Computed values

[PBE] Pb₂Si [Imm2]: DOS within ~0.2 eV of E_F = 0.216 states/eV per atom